[DFT-LDA] SiPBr (Ima2, orthorhombic), under uniaxial strain of +1% in the [001] direction: computed band gap = 0.84 eV
[DFT (PBE)] Hf₂Ba₂N₃F₃ (P4mm, tetragonal): formation energy = -2.18 eV per atom
[r2SCAN meta-GGA] zinc-blende HgSe (F4̄3m, cubic), (111)-plane biaxial strain: +2.4%, cell clamped out of plane: energy relative to the unstrained cell = 11.45 meV/atom, mean in-plane stress, positive in tension = 2.461 GPa
[DFT (PBE)] CdHgTe2 (P-4m2), at 3 GPa (remark: doubtful: the gap is so narrow that the bands may be crossed or inverted): computed band gap = 0.12 eV
[DFT (PBE)] Nb₂Ru₃Co₃ intermetallic (P4̄m2, tetragonal), under uniaxial strain of +1% in the [100] direction: computed band gap = 0.00 eV
[MACE-MPA-0 (machine-learned potential)] Ge4S2SeTe (C2/m) (remark: without LO-TO splitting): highest zone-center phonon = 184 cm⁻¹
[DFT (PBEsol)] MgSc₂Al intermetallic (Fm3̄m, cubic): density = 2.889 g/cm³, mean distance to the nearest neighbour = 2.976 Å, lattice constant a = 6.873 Å, mean distance from the Sc site to its 8 nearest neighbours = 2.976 Å
[DFT (PBE)] In₂ZnSiO₆ (R3̄, rhombohedral), (0001)-plane biaxial strain: +3%, cell clamped out of plane: electron effective mass = 0.18 electron masses